Computed values

[DFT (r2SCAN)] monoclinic HfO2 (P21/c), Ba on Hf's site next to Ta on Hf's site, charge -1, atom: Ba with 7 O at 2.36 to 2.59 Å, part of the defect: ground-state Bader charge of Ba = 1.57 e
[r²SCAN+rVV10] α-cristobalite SiO2(101) with a single-silanol density of 4.9 nm⁻², band of the symmetric N-C stretch of CH3 bonded to N (2 modes per cell) at the reacting site after the step O-Mo(NMe2)3* → O-MoH(NMe2)2* + MeN=CH2 (earlier: Mo(NMe2)4 binds at O-H and loses NMe2 as HNMe2), 1.6 nm² cell (remark: such values missed their lab check in r2SCAN+rVV10; the product may have lower forms): intensity-weighted average harmonic wavenumber = 953 cm-1, harmonic frequency ω of the deuterated analog (D for H) = 826 cm-1